compound & system & theory & remark & result \\
\hline
polar Pca2₁ phase of ZrO$_{2}$ with 6.25 cat.% Y and compensating vacancies on 1.56% of O sites & (001) epitaxial film, biaxial strain of +2%, alloy modelled by one Zr$_{30}$Y$_{2}$O$_{63}$ SQS, spatially uniform switching where the spacer layers turn polar and the polar layers turn into spacers & HSE06 on r2SCAN+rVV10 geometries & the band's highest image may be no saddle & theoretical band gap (at the transition state) 4.94 eV \\
amorphous 2:3:1 indium-gallium-zinc oxide & In atom (bonded to 6 O; to 5 O without the defect; 3.56 Å from the defect) at an O vacancy holding one H (charge -1; as H on metal; the missing O was bonded to 2 In, 1 Ga and 1 Zn; nearest metals In at 1.5 Å, In at 1.8 Å, In at 2.6 Å, In at 2.8 Å and Ga at 3.4 Å) & r2SCAN & not checked against measurements; a learned potential made the glass; metals trap two of the electrons, and in HSE06 such forms are almost never as stable as charge +1; without the cell's charged background, about 0.2 eV higher per unit of positive charge; with the core hole its sign may differ & initial-state In 1s binding-energy shift (relative to its element's mean in the defect-free film) -0.03 eV; initial-state In 1s binding-energy shift (relative to the same atom without the defect) 0.01 eV \\
Si(100)-(2×1) with one Si–OH and one Si–H on every dimer (same-side OH ordering along the row) & reaction O-H* + InMe3 → O-InMe2* + CH4 (first ligand exchange), simulation cell of area 1.18 nm² & r2SCAN+rVV10 & not checked against measurements & adsorption energy before reaction (negative if bound) -0.93 eV; reaction energy (from the separated reactants to the separated products) -1.80 eV; reaction energy (from the separated reactants to the adsorbed products, before desorption) -1.97 eV; desorption energy of the gaseous product 0.17 eV \\
a-Al$_{2}$O$_{3}$ with OH coverage of 7.2 nm⁻² & surface O atom (bonded to H, and to O of the adsorbate; accepting an H bond from O; 0.2 Å above the adsorbate-free surface's top heavy atom) beside reacted atomic O (turned into HO2 (with OH from the slab, on Al)), 0.90 nm⁻² coverage & r2SCAN ΔSCF on r2SCAN+rVV10 geometries & one small patch, and a learned potential made the glass; the surface is metastable, as it has a lower form; other products may be lower; less sure, as electrons probably drifted into a level that the hole pulls down & core-level O 1s binding energy (from the vacuum level of the adsorbate-free surface, calibrated to one measured line) 538.82 eV; core-level O 1s binding-energy shift (relative to the substrate's own line) 2.78 eV; final-state (screening) part of the O 1s shift (relative to the substrate's own line) 0.68 eV \\